Within r2SCAN+rVV10, a surface Zr atom (bonded to 6 O, and to Cl of the adsorbate; 1.6 Å below the adsorbate-free surface's top heavy atom; one of 2 alike) beside reacted SiHCl3 (split into Cl2HSi (on O and Zr) and Cl (on Zr)) on hydroxylated monoclinic ZrO2 (-111) facet with 4.5 μ-OH groups per nm² (adsorbate coverage of 0.75 per nm²) (remark: other products may be lower) is found to have a shortest Zr–O bond length of 2.03 Å, a longest Zr–O bond length of 2.32 Å and a surface–adsorbate Zr–Cl bond length of 2.83 Å.